Simulation summary

formula & symmetry & system & functional & remark & result \\
\hline
Sc2TeO6 & P321 & - & G0W0 with spin-orbit coupling & - & calculated band gap 5.7 eV \\
GaI₃O₉(101̄0) slab & P6₃ & - & r2SCAN+rVV10 & - & ionization potential 7.8 eV \\
PdNiGe₂ & P2₁/m & - & r²SCAN & −1.70 eV and −1.04 eV on other faces & adsorption energy of CO by r2SCAN -1.55 eV \\
Pd2Cu2H & P4/mmm & - & r²SCAN & - & density 10.13 g/cm³; energy above competing phases 19 meV/atom; cohesive energy 3.76 eV/atom; states at Fermi level 0.25 per eV per atom \\
Ni₉Lu₂Nd & R3̄m & - & r²SCAN & - & mean energy of a set of vacancies 1.05 eV \\
OsNb(211) slab & Pm3̄m & - & r²SCAN & - & work function 4.1 eV \\
NbTe3 & P21/m & (101) surface & rev-vdW-DF2 & - & surface energy 0.1 J/m² \\
AgCu2PSe4 & I-42m & - & HSE06 & - & calculated band gap 1.2 eV \\
In₃Sr(202̄1) slab & P6₃/mmc & - & r2SCAN+rVV10 & - & surface energy 0.7 J/m² \\
Hf₂CN(101̄4) slab & R3̄m & - & r²SCAN & on (10−14), next to C and Hf & barrier to splitting adsorbed H2 in r2SCAN 0.51 eV; barrier to splitting gaseous H2 in r2SCAN 0.36 eV; energy of H2's fragments side by side in r2SCAN 0.02 eV; transition-state energy for splitting H2 in r2SCAN 0.36 eV \\
BeV₂₀Si₄C₇ & Cmm2 & - & r²SCAN & - & shear modulus 184 GPa; Young's modulus 442 GPa \\
CoScSi₃ & Cmmm & - & r²SCAN & - & bulk modulus 139 GPa \\